r2SCAN+U run on rhombohedral Li₆PuO₆ [No. 166] finished: per-atom electron population of the occupied Pu(6d) states = 1.7, DOS-weighted average of E − E_VBM over occupied Pu 6d states = -3.65 eV, per-atom electron population of the occupied Pu(5f) states = 4.7, DOS-weighted average of E − E_VBM over occupied Pu 5f states = -2.06 eV, per-atom electron population of the occupied O(2p) states = 5.0, DOS-weighted average of E − E_VBM over occupied O 2p states = -2.48 eV
DFT-r2SCAN run on BaRh2SnGe [I4mm] finished: mean Bader atomic volume of barium = 26.6 Å3, mean Bader atomic volume of rhodium = 21.0 Å3, mean Bader atomic volume of tin = 25.8 Å3, mean Bader atomic volume of germanium = 20.1 Å3
DFT-r2SCAN run on tetragonal Ba₂SrAg₃ [No. 123] finished: bare Drude plasma energy = 4.17 eV, lowest principal unscreened plasma frequency = 3.94 eV, lowest-energy plasmon = 6.78 eV, solar absorptivity of the opaque material = 47 %, daylight transmission at 10 nm thickness = 40 %, width of the hyperbolic frequency range = 0.00 eV
DFT-r2SCAN run on tetragonal Y₄CSe₃ [No. 139] finished: interband ε2 at 0.5 eV = 12, interband ε2 at 0.75 eV = 8.5, interband ε2 at 1 eV = 7.1, interband ε2 at 1.25 eV = 4.1, interband ε2 at 1.5 eV = 2.2, interband ε2 at 2 eV = 3.6
r2SCAN+rVV10 run on tetragonal Ag₂AuPSe₄ [No. 82] finished: first-order pressure coefficient of the electronic gap = 34.7 meV/GPa, calculated band gap volume deformation potential = -2.06 eV, calculated dE_g^dir/d ln V = -2.02 eV, B = 59.5 GPa
DFT-r2SCAN run on orthorhombic LaRhSb [No. 62] finished: absorption cross section per particle volume (C_abs/V) for a small sphere immersed in water, 400 to 700 nm = 13 μm²/μm³, absorption cross section per particle volume (C_abs/V) for a small sphere immersed in water, 700 to 1350 nm = 7.1 μm²/μm³
DFT-r2SCAN run on Sr2PuNbO6 [C2/m] finished: shortest Nb–O bond length = 2.00 Å, shortest Pu–O bond length = 2.29 Å, shortest Sr–O bond length = 2.52 Å
DFT-r2SCAN run on tetragonal TmCo₄B₄ [No. 137] finished: mean Bader atomic volume of thulium = 12.4 Å3, mean Bader atomic volume of cobalt = 10.1 Å3, mean Bader atomic volume of boron = 8.0 Å3
DFT-r2SCAN run on PdCu2Zn2 [Immm] finished: absorption cross section per particle volume (C_abs/V) for a small sphere immersed in water, 400 to 700 nm = 24 μm²/μm³, absorption cross section per particle volume (C_abs/V) for a small sphere immersed in water, 700 to 1350 nm = 3.4 μm²/μm³
DFT-r2SCAN run on orthorhombic Sr₃MgIn₂ [No. 65] finished: ΔEf = -0.4 eV per atom
r2SCAN+rVV10 run on tetragonal AgCuAl₂Te₄ [No. 82] finished: zz component of the Ag electric-field-gradient tensor in its principal axis system = 0.82 ×10²¹ V/m², η of the EFG at Ag = 0.00, zz component of the Cu electric-field-gradient tensor in its principal axis system = 1.01 ×10²¹ V/m², η of the EFG at Cu = 0.00, Cu quadrupolar coupling constant CQ (absolute value) = 5.39 MHz, frequency of the uppermost Cu NQR line = 2.69 MHz
DFT-r2SCAN run on monoclinic Y₃Fe₂Ge₄ [No. 12] finished: bulk resistivity times mean free path along the axis where the product is largest = 60.4 ×10⁻¹⁶ Ω m²